formula & space group & system & theory & computed bandgap [eV] & measured \\
\hline
In2SSe2 & C2/m & - & DD-RSH-CAM & 1.38 & - \\
LiSi2P3 & Imm2 & +1.5% shear strain between [001] and [100] & TPSS & 0.26 & - \\
tetragonal La1 O4 Ta1 & No. 141 & - & HSE06 & 6.10 & - \\
trigonal Al1 As3 Ga1 In1 & No. 156 & -3% uniaxial strain along [0001] & HSE06 & 1.07 & - \\
tetragonal Ag1 Al1 Mg2 S4 & No. 121 & - & evGW0@r2SCAN & 4.07 & - \\
cubic Al1 Ge1 Ta6 & No. 200 & - & rSCAN & 0.00 & - \\
rhombohedral F6 Ni1 Sn1 & No. 148 & - & HSEsol & 5.22 & - \\
tetragonal Ga2 Ge1 S1 & No. 122 & - & DD-r2SCANH & 1.62 & - \\
ZrIr5P & P4/mmm & - & PBEsol & 0.00 & - \\
sphalerite (ZnS) & - & -3% uniaxial strain along [001] & HSE06 & 3.17 & unstrained ZnS (sphalerite, F-43m): band gap = 3.6 eV \\
tetragonal ordered Mg0.5Cd0.5GeP2 & No. 82 & - & HSE06 & 2.16 & - \\
AlP & P42/mnm & +1.5% biaxial strain in the (100) plane & RS-DDH & 2.44 & unstrained AlP (F-43m): band gap = 2.45 eV (300 K) \\